| Crystal | Case | Method | Remark | Result |
|---|---|---|---|---|
| N at the symmetric [1-210] tilt grain boundary with (20-21) boundary plane in hcp Ru | 0.72 nm² per solute atom | RPBE | only its sign in r2SCAN was checked against measurements | Rice-Wang change in the work of separation per solute atom (negative if embrittling) (solute at its most stable site on either fracture surface) -1.62 eV |
| silicon at the [1-10] tilt Σ11 (113) symmetric coincidence-site-lattice grain boundary in FCC Rh | 0.84 nm² per solute atom | RPBE | only its sign in r2SCAN was checked against measurements | Rice-Wang change in the work of separation per solute atom (negative if embrittling) (solute left where the cleavage finds it) -0.44 eV |
| Mn substituting for Al at the (211) twin boundary in θ-CuAl2 | 0.74 nm² per solute atom | PBEsol | not checked against measurements | Rice-Wang change in the work of separation per solute atom (negative if embrittling) (solute left where the cleavage finds it) 0.70 eV |
| As_Si at the (114)[1-10] symmetric tilt grain boundary in C11b WSi2 | 0.82 nm² per solute atom | r²SCAN | not checked against measurements | Rice-Wang change in the work of separation per solute atom (negative if embrittling) (solute left where the cleavage finds it) -0.29 eV; change in the work of separation per area (solute left where the cleavage finds it) -0.06 J/m²; free-surface segregation energy from a substitutional site in bulk WSi2 (negative if bound) (solute left where the cleavage finds it) -0.97 eV |
| Ag solute at a Σ17 [001](410) symmetric tilt GB in fcc Cu | 0.79 nm² per solute atom | PBEsol | only its sign in r2SCAN was checked against measurements | Rice-Wang change in the work of separation per solute atom (negative if embrittling) (solute at its most stable site on either fracture surface) 0.06 eV |
| S on the Si site at the (011) twin boundary in C54 TiSi2 | one solute per 1.13 nm² of boundary, lattice parameters ordered a < b < c | RPBE | not checked against measurements | Rice-Wang change in the work of separation per solute atom (negative if embrittling) (solute at its most stable site on either fracture surface) -1.97 eV |
| Cl at the Σ9 symmetric tilt grain boundary with [1-10] tilt axis and (221) habit plane in fcc Ir | 0.89 nm² per solute atom | RPBE | only its sign in r2SCAN was checked against measurements | Rice-Wang change in the work of separation per solute atom (negative if embrittling) (solute at its most stable site on either fracture surface) -4.84 eV |
| C at the coincidence interface of Cu(111) with Al-terminated wurtzite AlN(0001) | one solute atom per 0.72 nm², matched at 13:9 surface cells, rotated by 13.9°, AlN strained by -2.2% and -2.2% | RPBE | the same calculation in r2SCAN missed its lab check; an idealized interface, with no sites tried inside the AlN; the conductor would break within itself first; includes a transfer of charge that parted faces wouldn't have | Rice-Wang change in the work of separation per solute atom (negative if embrittling) (solute on the AlN fracture surface) -1.03 eV |